InGa2As2Sb in Cm, no. 8, V(In)[0], 36-atom simulation cell
functional: r2SCAN
average outward displacement of the defect's nearest neighbors: -0.253 Å
maximum atomic displacement in the host lattice: 0.301 Å

MgY2ZrO6 in P2_1/c, no. 14, V(O)[0] (site 2 of 3), 40-atom simulation cell
functional: r2SCAN
average outward displacement of the defect's nearest neighbors: 0.024 Å
maximum atomic displacement in the host lattice: 0.091 Å